Calculated properties

With r2SCAN, we obtain for a Nb atom occupying a Ta lattice site ($\mathrm{Nb_{Ta}}$) in Ta$_2$Pt$_9$Al (space group P4/mmm, tetragonal) (site fraction 1/4) a density of states N(E) averaged over approximately E$_F$ ± 0.4 eV of 0.604 states/eV per atom.

With HISS+SOC, we obtain for a neutral Si vacancy (next to 9 Si, 4 Ti and 1 W) in Ti3WSi8 (space group C222) (24-atom cell) a density of states N(E) averaged over approximately E$_F$ ± 0.4 eV of 0.269 states/eV per atom.

With r²SCAN+SOC, we obtain for a Re atom occupying a Si lattice site ($\mathrm{Re_{Si}}$) in Nb$_3$Si$_2$ (space group P4/mbm, tetragonal) (site fraction 1/12) a density of states N(E) averaged over approximately E$_F$ ± 0.4 eV of 0.501 states/eV per atom.

Calculations on a Sb atom occupying an Ir lattice site ($\mathrm{Sb_{Ir}}$) in IrAl$_3$ (space group P6$_3$/mmc, hexagonal) (25% Sb doping) with WC yield a density of states N(E) averaged over approximately E$_F$ ± 0.4 eV of 0.269 states/eV per atom.

With PBEsol, we obtain for a neutral vacant Si site ($\mathrm{Va_{Si}}$) in Ba$_2$CuGeSi$_2$ (space group Fmmm, orthorhombic) (simulation box of 24 atoms) a density of states N(E) averaged over approximately E$_F$ ± 0.4 eV of 0.477 states/eV per atom.

With HSE06, we obtain for La$_4$Pd$_2$Sn$_5$ (space group C2/m, monoclinic) a density of states N(E) averaged over approximately E$_F$ ± 0.4 eV of 0.384 states/eV per atom.

Calculations on a neutral vacant Ge site ($\mathrm{Va_{Ge}}$) in V$_2$Ni$_9$Ge (space group P4/mmm, tetragonal) (simulation box of 48 atoms) with r2SCAN yield a density of states N(E) averaged over approximately E$_F$ ± 0.4 eV of 0.867 states/eV per atom, a spin polarisation of the electronic states near the Fermi level of 28.01 %, a total spin magnetic moment of the cell of 3.242 μ_B and a largest atomic spin magnetic moment of 0.461 μ_B.

Calculations on an In atom occupying a Ge lattice site ($\mathrm{In_{Ge}}$) in Ti$_2$TaGe (space group P4/mmm, tetragonal) (site fraction 1/8) with HSE03 yield a density of states N(E) averaged over approximately E$_F$ ± 0.4 eV of 0.662 states/eV per atom.

With rev-vdW-DF2, we obtain for neutral H at an interstitial site ($\mathrm{H_{i}}$) in MgPt$_6$Pd (space group Fm-3m, cubic) (simulation box of 32 atoms) a density of states N(E) averaged over approximately E$_F$ ± 0.4 eV of 0.940 states/eV per atom.

With PBEsol, we obtain for La$_5$Pd$_2$Ga (space group Fmmm, orthorhombic) a density of states N(E) averaged over approximately E$_F$ ± 0.4 eV of 1.151 states/eV per atom.

Calculations on a neutral vacant In site ($\mathrm{Va_{In}}$) (site 1 of 2) in CoPd$_{12}$In$_3$ (space group P4/mmm, tetragonal) (simulation box of 32 atoms) with r2SCAN yield a density of states N(E) averaged over approximately E$_F$ ± 0.4 eV of 0.906 states/eV per atom, a spin polarisation of the electronic states near the Fermi level of -19.84 %, a total spin magnetic moment of the cell of 6.782 μ_B and a largest atomic spin magnetic moment of 2.328 μ_B.

With r²SCAN+SOC, we obtain for a Ru atom occupying an Ir lattice site ($\mathrm{Ru_{Ir}}$) in TiIr$_2$Al (space group I4/mmm, tetragonal) (site fraction 1/16) a density of states N(E) averaged over approximately E$_F$ ± 0.4 eV of 0.262 states/eV per atom.

With r²SCAN+D3(BJ)-ATM, we obtain for Zr$_2$ScPt$_3$Zn$_3$ (space group Amm2, orthorhombic) a density of states N(E) averaged over approximately E$_F$ ± 0.4 eV of 0.634 states/eV per atom and an enthalpy of mixing ΔH$_{mix}$ from the P-62m end members ScPtZn and ZrPtZn of 3.177 meV per atom.

Calculations on Ti$_4$MnSe$_8$ (space group I-4m2, tetragonal) with PBEsol yield a density of states N(E) averaged over approximately E$_F$ ± 0.4 eV of 0.645 states/eV per atom, a spin polarisation of the electronic states near the Fermi level of 27.54 % and a largest atomic spin magnetic moment of 3.928 μ_B.

Calculations on Si substituting for C in Sc2C (space group P-3m1) (1 in 9) with r2SCAN yield a density of states N(E) averaged over approximately E$_F$ ± 0.4 eV of 0.767 states/eV per atom.

With PBEsol, we obtain for La$_4$Si$_3$ (space group I-43d, cubic) a density of states N(E) averaged over approximately E$_F$ ± 0.4 eV of 0.648 states/eV per atom.

With HSE06, we obtain for In substituting for Au in Ni2AuSn4 (space group R-3m) (1 in 4) a density of states N(E) averaged over approximately E$_F$ ± 0.4 eV of 0.316 states/eV per atom.

Calculations on a neutral Ag vacancy (site 1 of 3) in Pt3Ag5 (space group P4/mmm) (32-atom cell) with LDA (remark: doubtful) yield a density of states N(E) averaged over approximately E$_F$ ± 0.4 eV of 0.754 states/eV per atom.

Calculations on a Si atom occupying a Ga lattice site ($\mathrm{Si_{Ga}}$) in Ba$_2$Mg$_2$Ga (space group P-1, triclinic) (site fraction 1/6) with HISS yield a density of states N(E) averaged over approximately E$_F$ ± 0.4 eV of 0.490 states/eV per atom.

With r²SCAN+SOC, we obtain for a Pt atom occupying an Ag lattice site ($\mathrm{Pt_{Ag}}$) (6-fold site) in YAg$_5$ (space group F-43m, cubic) (site fraction 1/20) a density of states N(E) averaged over approximately E$_F$ ± 0.4 eV of 0.459 states/eV per atom.

With PBEsol, we obtain for CaAg$_6$In$_6$ (space group C2/m, monoclinic) a density of states N(E) averaged over approximately E$_F$ ± 0.4 eV of 0.337 states/eV per atom.

Calculations on a Cu atom occupying a Co lattice site ($\mathrm{Cu_{Co}}$) in Ti$_2$Co$_2$NiSi$_4$ (space group P-3m1, trigonal) (12.5% Cu doping) with HSE06 (remark: doubtful: the average over energy may be far from the value at the Fermi level itself, and can even change the other way) yield a density of states N(E) averaged over approximately E$_F$ ± 0.4 eV of 0.338 states/eV per atom.

With PBEsol, we obtain for Mo$_2$Si$_5$C$_7$ (space group R3m, rhombohedral) a density of states N(E) averaged over approximately E$_F$ ± 0.4 eV of 0.267 states/eV per atom.

With vdW-DF-cx, we obtain for a neutral As interstitial ($\mathrm{As_{i}}$) in FeZrAs$_2$ (space group P4/nmm, tetragonal) (simulation box of 32 atoms) a density of states N(E) averaged over approximately E$_F$ ± 0.4 eV of 0.595 states/eV per atom.